With PBEsol (partly with r²SCAN force constants) + T-matrix, we obtain for Sb at the Ga position (SbGa) in α-gallium sesquioxide (defect charge of +2) (remark: not checked against measurements; the defect's scattering is probably a little low; a charged defect's resonance can depend on the cell's size) a lowest resonance frequency in phonon scattering from the phase shifts, including broad resonances of 3.9 THz.
With PBEsol (partly with r²SCAN force constants) + T-matrix, we obtain for Li at the C position (LiC) in 4H-carborundum (polytype 4H, site C(k), defect charge +1, Li off-site after relaxation, similar to interstitial + adjacent vacancy) (remark: not checked against measurements; the defect's scattering is probably a little low; a charged defect's resonance can depend on the cell's size; from a small supercell, whose images affect the defect strongly; sensitive to a small gap between the defect's levels) a lowest resonance frequency in phonon scattering from the phase shifts, including broad resonances of 4.8 THz.
With r²SCAN + T-matrix, we obtain for Sn at the Zn position (SnZn) in IGZO (space group R3m, rhombohedral) (ordered model, q = +2) (remark: not checked against measurements; the defect's scattering is probably a little low; a charged defect's resonance can depend on the cell's size; the real, disordered material conducts heat much less well) a lowest resonance frequency in phonon scattering from the phase shifts, including broad resonances of 5.0 THz.
Calculations on N on a lattice site (NC) in diamond (carbon) (neutral charge state with 1 unpaired electron) with HSE06 (partly with r²SCAN force constants) + T-matrix (remark: not checked against measurements; leaves out scattering by the defect's spin or reorientation; from a small supercell, whose images affect the defect strongly) yield a lowest resonance frequency in phonon scattering from the phase shifts, including broad resonances of 26 THz.